Computed values

compound; symmetry; case; functional; remark; result
a-InGaZnO (In:Ga:Zn = 1:1:2); -; "O atom (neighbours Zn at 1.94 Å (which has 5 O), Zn at 1.97 Å (4 O), Zn at 2.12 Å (4 O), In at 2.14 Å (4 O); 3.42 Å from the defect) at an O vacancy holding two H (charge +1; as H2; the missing O was bonded to 2 In and 2 Zn; nearest metals In at 2.1 Å, Zn at 2.3 Å, In at 2.6 Å, Zn at 3.0 Å and Ga at 3.4 Å)"; LAK on r2SCAN geometries; "a learned potential made the glass; it may ionize in a larger cell; this form is never the stable one in HSE06"; "site-projected s spin magnetisation (PAW sphere) 0.009 electrons; α minus β p-electron population in the atom's PAW sphere 0.075 electrons"
α-Al₂O₃; -; hydrogen interstitial defect complexed with hafnium replacing aluminum (Hᵢ–Hf_Al), charge state 0; r²SCAN; such values missed their lab check, which had only other elements; "initial-state Al 2p core-level shift ΔE_B with respect to the perfect crystal for the atom at 2.6 Å from the defect centre 0.25 eV; initial-state Al 2p core-level shift ΔE_B with respect to the perfect crystal for the atom at 2.9 Å from the defect centre 0.08 eV; Al 2p core-electron binding energy shift ΔCEBE referenced to defect-free bulk (initial-state model, mean of 3 atoms at a distance of 3.0 Å from the defect centre) 0.09 eV; initial-state Al 2p core-level shift ΔE_B with respect to the perfect crystal for the atom at 3.7 Å from the defect centre 0.16 eV"
dissociation of adsorbed NH₂NH into adsorbed NH₂N and H on Cu(111); -; -; rev-vdW-DF2; -; "breaking N-H bond distance at the TS 1.52 Å; ν‡ (magnitude of the imaginary frequency, fixed slab) 843 cm⁻¹; net atomic Bader charges summed over the adsorbate in the transition state -0.47 e; E_ZPE(TS) − E_ZPE(IS) -0.26 eV"
12.5 cat.% Gd + 6.25 cat.% Ti co-doped tetragonal Hf₀.₅Zr₀.₅O₂ (P42/nmc) with compensating O vacancies on 3.12% of O sites; -; zero pressure, one Hf₁₃Zr₁₃Gd₄Ti₂O₆₂ SQS; r²SCAN; "not checked against measurements; the tetragonal cell is distorted, and is tetragonal only on average"; "shortest pseudocubic lattice parameter 5.118 Å; intermediate axis length of the pseudocubic unit cell 5.137 Å; longest edge of the pseudocubic cell 5.218 Å"
clean Al(111) surface; -; "Cl atom (in ClH2Si; bonded to Si, and to Al of the surface) of reacted SiH2Cl2 (split into ClH2Si (on Al) and Cl (on Al)), adsorption density 0.91 nm⁻²"; r2SCAN ΔSCF on r2SCAN+rVV10 geometries; "its lab check passed, but had no case like this; other products may be lower"; E_B(Cl 2p3/2) (E_F = 0, calibrated to one experimental line) 199.37 eV
a-InGaZnO₄ cooled at a rate of 3 × 10¹² K/s; -; "Ga atom (bonded to 4 O; 3.53 Å from the defect) at interstitial H (charge -1; as H on metal; nearest metals Zn at 1.6 Å, Zn at 1.9 Å, In at 2.5 Å, Zn at 2.7 Å and In at 2.8 Å)"; HSE06 on r2SCAN geometries; "such values missed their lab check; a learned potential made the glass; usually not the lowest form at this charge; includes a lasting rearrangement of the glass"; ⁷¹Ga NMR quadrupolar coupling parameter C_Q 14.2 MHz
amorphous GaZnO_x (Ga/Zn = 1/1); -; Ga atom (bonded to 5 O at 1.82 to 2.32 Å), sample 1, generated by quenching, no defect introduced; r²SCAN; "such values missed their lab check; a learned potential made the glass"; "⁷¹Ga NMR quadrupolar coupling parameter C_Q -25.9 MHz; electric field gradient asymmetry parameter 0.60"
HfO2; Pca21; Lu on Hf's site, net spin 1 μB at charge 0 and 0 μB at charge -1; HSE06; "the same atoms are lower as another defect; such barriers missed their lab check, and real ones can be far lower"; ΔE_b for electron capture, q = 0 (classical, from potential energy curves along the configuration coordinate) 2.13 eV
gaseous SnCl3Br⁺; -; doublet, cation of: bromotrichlorotin; ωB97X-D3(BJ); -; "energy of zero-point vibrations 0.124 eV; lowest harmonic vibrational frequency 67 cm⁻¹; maximum harmonic wavenumber ν̃_max 472 cm⁻¹"
rutile GeO₂; -; magnesium replacing germanium (Mg_Ge); DD-RSH-CAM; a further charge may be stable; "maximum stable charge state, q_max 0.00 e; lowest stable charge state q -2 e"
the gas-phase dissociative electron attachment e⁻ + Hf(NMe2)(OH)3 → Hf(NMe2)(OH)2 + OH⁻; -; -; B2GP-PLYP-D3(BJ)//ωB97X-D3(BJ); not checked against measurements; reaction threshold energy from thermochemistry at 0 K 3.91 eV
wurtzite ZnO; -; lithium replacing zinc (Li_Zn); r2SCAN with HSE06 band edges; "a further charge may be stable; this method missed its lab check"; "maximum stable charge state, q_max 0.00 e; lowest stable charge state q -1 e"
zircon-type HfSiO₄; -; zinc interstitial defect (Znᵢ), atoms exchanged with reservoirs of the pure elements; HSE06; "a lower state may be missing; not checked against measurements"; "formation energy ΔE_f with the Fermi level at the center of the bandgap 3.31 eV; ground-state defect charge for E_F − E_V = E_g/2 2 e; ΔE_f(q = +2) with the Fermi energy at the VBM -3.91 eV; ΔE_f(q = 0) with the Fermi energy at the VBM 6.40 eV; ΔE_f(q = -2) with the Fermi energy at the VBM 18.51 eV"
orthorhombic Ca₂Pd₂Ag; Immm, #71; relaxed using the r2SCAN functional, a the shortest axis and c the longest; HSE06; -; "(ρ₀λ)_a, constant mean free path 15.1 ×10⁻¹⁶ Ω m²; (ρ₀λ)_b, constant mean free path 15.5 ×10⁻¹⁶ Ω m²; resistivity–mean free path product for transport along c, constant-λ approximation 20.5 ×10⁻¹⁶ Ω m²; constant-mean-free-path ρλ (harmonic mean over the three principal axes) 16.7 ×10⁻¹⁶ Ω m²"
single Sr adatom on free-standing monolayer h-BN containing a B monovacancy with its 3 edge atoms substituted by O; -; -; RPBE on r2SCAN+rVV10 geometries; not checked against measurements; energy barrier for passing through the monolayer from the landing site 3.59 eV
aqueous half-reaction [MoOF3(OH)(H2O)] + e⁻ ⇌ [MoOF3(OH)(H2O)]⁻; -; -; ωB97M-V/C-PCM//B3LYP-D4 with no outer waters and a literature proton hydration energy; the same calculation in ωB97M-V/SMD missed its lab check; standard redox potential (vs. SHE) 0.94 V
single gas-phase pair of neutral H and Si atoms; -; state: lowest found, energy reference: free atoms; scalar-relativistic CCSD(T); not checked against measurements; "interatomic potential energy U(r) at r = 0.25 Å 233.4 eV; interatomic potential energy U(r) at r = 0.3 Å 163.1 eV; interatomic potential energy U(r) at r = 0.35 Å 120.2 eV; interatomic potential energy U(r) at r = 0.4 Å 91.98 eV; interatomic potential energy U(r) at r = 0.45 Å 71.93 eV; interatomic potential energy U(r) at r = 0.5 Å 56.75 eV"
reaction Rh(acac)(CO)2* → Rh(acac)(CO)* + CO* on Rh(211); -; acac: acetylacetonate; RPBE//rev-vdW-DF2; -; "activation energy from the adsorbed reactant 0.07 eV; E_TS relative to the gas-phase reactant -1.61 eV"
Pca2₁ HfO₂ with an uncompensated oxygen-vacancy concentration of 1.56% of the O sublattice; -; (111) film at +2% biaxial strain, Hf32O63 cell, uniform polarization reversal with oxygen crossing the cation planes, through Pbcm; r²SCAN; "the same calculation in r2SCAN+rVV10 missed its lab check; real films switch at far lower fields"; "intrinsic coercive field from the maximum slope of the switching path, forward 18.3 MV/cm; intrinsic coercive field from max. dE/dP along the path, backward switching 18.3 MV/cm"
hydroxylated monoclinic ZrO₂(1̄11) with 4.5 bridging OH nm⁻²; -; reaction MoCl5 → MoCl4* + Cl*, supercell area 1.33 nm², p_gas = 10 Pa; transition-state theory on r2SCAN+rVV10; "this method missed its lab check on sticking probabilities; an unconfirmed saddle; other bonds change too; the saddle may be that of another motion; with estimated vibrations"; log10(k_rev/s⁻¹) at 250 °C 5.9
SiClI(ads) → SiI(ads) + Cl(ads) on Si-terminated PtSi(011) (axes b < a < c); -; -; optB88-vdW//rev-vdW-DF2; the same calculation in rev-vdW-DF2 missed its lab check; activation energy from the adsorbed reactant 0.40 eV
tetragonal MoSi₂; I4/mmm, #139; free-standing 0.44 nm diameter [001] nanowire, Mo₃Si₆ per period, 9 atoms in total; RPBE on rescaled r2SCAN geometries; "not checked against measurements; partly reconstructed from the ideal cut"; "energy per atom relative to the bulk crystal at 0 K 1.485 eV atom⁻¹; (E − E_bulk)/A at 0 K (A the nominal surface area) 1.94 J/m^2"
aqueous conversion of [Zn(C2H3O2)2(H2O)4] (octahedral, singlet, ligand bound by 2 carboxyl O) to [Zn(C2H3O2)2(H2O)3] (octahedral, singlet, ligand bound by 3 carboxyl O); -; "balanced by liquid water; ligand, in any protonation state: acetate"; ωB97M-V/SMD//B3LYP-D4 with no outer waters; not checked against measurements; ΔG°(25 °C) -8.1 kJ/mol
AlN(0001) with 0.75 F per top-layer Al atom; -; "surface Al atom (bonded to 3 N, and to Cl of the adsorbate; 1.8 Å below the adsorbate-free surface's top heavy atom) beside reacted AlCl3 (split into AlCl2 (on Al and F) and Cl (on Al)), adsorption density 1.00 nm⁻²"; HSE06 ΔSCF on r2SCAN+rVV10 geometries; "its lab check passed, but had no case like this; the slab has an unscreened polarization field; the slab's own field lowers the top's lines by roughly 0.55 eV against the substrate's; its calibration, in a metal, may not carry over; other products may be lower"; E_B(Al 2p3/2) (adsorbate-free surface E_vac = 0, calibrated to one experimental line) 80.40 eV
α-cristobalite SiO₂(101) with 4.9 single silanols per nm², in which 4.9 OH per nm² have been replaced by Cl; -; 1.63 nm^2 surface supercell; r2SCAN+rVV10; -; no. of broken back bonds (whole cell) 0.0
hydroxylated tetragonal SrTiO3(001), SrO-ended, with 3.3 OH that bridge two Sr and 3.3 lattice OH per nm²; -; etch step *Sr + *OH + HI(g) → *Sr-I + H2O(g) (HI turning OH into H2O, with its I going to Sr), 1.21 nm^2 surface supercell; r2SCAN+rVV10; "not checked against measurements; the surface is metastable, as it has a lower form"; ΔE (separated reactants → separated products) -1.32 eV
clean W(110) surface; -; "dimethylbis(methylcyclopentadienyl)hafnium adsorbed on a full inhibitor layer of aniline (bound by aniline → C6H6N* + ½ H2; 2.0 per nm²), less one molecule per cell,, simulation cell cross-section 1.48 nm²"; transition-state theory on r2SCAN+rVV10; "not checked against measurements; with estimated vibrations"; "Arrhenius activation energy of molecular desorption at 250 °C 1.69 eV; base-10 logarithm of the Arrhenius A factor for non-dissociative desorption in s⁻¹ at 250 °C 20.1; base-10 logarithm of the rate constant for desorption of the intact molecule in s⁻¹ at 150 °C 0.1; base-10 logarithm of the rate constant for desorption of the intact molecule in s⁻¹ at 250 °C 3.9; base-10 logarithm of the rate constant for desorption of the intact molecule in s⁻¹ at 350 °C 6.5"
Bi2Te3-type In₂Te₃; -; DFT-r2SCAN optimised crystal structure; r2SCAN + SOC; without dispersion, so weakly bound layers or chains may lie too far apart; v_F (Fermi-surface average) 5.04 ×10⁵ m/s
splitting of IrH(g) into atomic iridium and atomic hydrogen; -; -; B2GP-PLYP-D3(BJ)//ωB97X-D3(BJ); "not checked against measurements; includes a large, rough spin-orbit shift"; energy required to break the bond at T = 0 K 2.95 eV
clean (0001) surface of β-Si₃N₄; -; "Cl atom (bonded to Si, and to Si of the surface; Cl-Si 2.20 Å, Cl-surface Si 2.26 Å; one of 2 alike) of intact adsorbed SiCl4, adsorption density 0.67 nm⁻²"; HSE06 ΔSCF on r2SCAN+rVV10 geometries; "not checked against measurements; the surface is metastable, as it has a lower form; at best metastable, as a reacted form is lower"; E_B(Cl 2p3/2) − E_B(Cl 2p3/2, Cl bonded to Si in SiCl₄ gas) -0.10 eV
single gas-phase pair of neutral Ne and Sb atoms; -; lowest state found, a positive value means Sb is the positive end of the dipole; scalar-relativistic r2SCAN; -; "electric dipole moment at an internuclear distance of 3 Å -0.34 D; electric dipole moment at an internuclear distance of 3.25 Å -0.19 D"
bare Ru(0001); -; "H2 adsorbed on a full inhibitor layer of acetic acid (bound by AcOH → C2H3O2* + ½ H2; 7.6 per nm²), 1.57 nm² cell, gas at 10 Pa"; transition-state theory on rev-vdW-DF2//r2SCAN+rVV10; "r2SCAN+rVV10 missed its lab check on layers' densities and losses; includes a rearrangement of the surface"; log10 of the equilibrium fractional coverage by the intact molecule at 250 °C, ignoring reactions -11.1